With r²SCAN+rVV10 with HSE06 band edges, we obtain for SrCu₂O₂(100) with a Ru(10-11) overlayer (remark: this method failed a lab check: a barrier's change between two metals on one substrate) a Schottky barrier Φ_n of 1.63 eV and a Schottky barrier Φ_p of 1.47 eV.
With r2SCAN meta-GGA, we obtain for a (151) slab of orthorhombic Ta₅B₆ (Cmmm) a surface formation energy of 3.18 J/m².
Calculations on KF(100) on a CdTe(110) substrate with r²SCAN+rVV10 with HSE06 band edges yield a VBM of KF relative to CdTe of -3.68 eV and a CBM of KF relative to CdTe of 3.43 eV.
Calculations on BaF₂(111) on a RbPrSe₂(0001) substrate with r²SCAN+rVV10 with HSE06 band edges (remark: 4f levels left out) yield a VBM of BaF₂ relative to RbPrSe₂ of -5.57 eV and a CBM of BaF₂ relative to RbPrSe₂ of 0.755 eV.
With r²SCAN+rVV10, we obtain for PbI₂(0001) [4H polytype] grown on CaCd₂Sb₂(0001) a work of separation W_sep of 0.272 J/m², a shortest interatomic distance across the interface of 3.24 Å and an interfacial dipole energy of -0.358 eV.
Calculations on the interface between Os(0001) and Ta-ended TaN(0001) (tungsten carbide type) with r²SCAN+rVV10 yield a work of separation W_sep of 6.60 J/m², a W_ad (capped at 2γ_metal) of 6.60 J/m², a θ_c of 35.8 degrees and a film–substrate separation of 2.30 Å.
With r²SCAN+rVV10, we obtain for NbSe₂(0001) grown on InSe(0001) (P6₃/mmc) a shortest interatomic distance across the interface of 3.52 Å and an interfacial dipole energy of 0.231 eV.
With r²SCAN+rVV10 with HSE06 band edges, we obtain for tetragonal HfO₂(001) on a monoclinic HfZrO₄(001) [ferroelectric hafnia (100)] substrate a VBM of HfO₂ relative to HfZrO₄ of -0.279 eV and a CBM of HfO₂ relative to HfZrO₄ of 0.306 eV.
Calculations on NaF(100) on a hexagonal GaN(10-10) substrate with r²SCAN+rVV10 with HSE06 band edges yield a VBM of NaF relative to GaN of -4.45 eV and a CBM of NaF relative to GaN of 1.18 eV.
Calculations on a PtSn/a-Al₂O₃ gate stack with r²SCAN with HSE06 band edges (remark: a learned potential made the glass; doubtful) yield a Schottky barrier Φ_p of 3.86 eV.
Calculations on the interface between W(110) and ZrO₂(100) (polar orthorhombic hafnia type) with r²SCAN+rVV10 (remark: this method failed a lab check: a work of adhesion's change between two substrates) yield a work of separation W_sep of 2.20 J/m², a W_ad (capped at 2γ_metal) of 2.20 J/m² and a θ_c of 116 degrees.
Calculations on ScSe(100) grown on LiCl(100), lattice match 2 with r²SCAN+rVV10 yield a shortest interatomic distance across the interface of 2.60 Å and an interfacial dipole energy of 0.865 eV.
Calculations on LiCl(100) grown on Ba₂ZrO₄(001) with r²SCAN+rVV10 yield a work of separation W_sep of 0.757 J/m², a shortest interatomic distance across the interface of 1.86 Å and an interfacial dipole energy of 2.82 eV.
With r2SCAN meta-GGA, we obtain for Sc6Zn2N (Fm-3m) a ΔE_f of -0.65 eV atom⁻¹.
Calculations on AlN(11-20) grown on ScAl₃N₄(010) [wurtzite (11-20)] with r²SCAN+rVV10 yield a work of separation W_sep of 4.63 J/m², a shortest interatomic distance across the interface of 1.87 Å and an interfacial dipole energy of 0.891 eV.
With HSE06 hybrid DFT, we obtain for rhombohedral ordered Ba₁.₅Sr₀.₅PbTiO₆ (R-3) a calculated energy gap of 3.07 eV.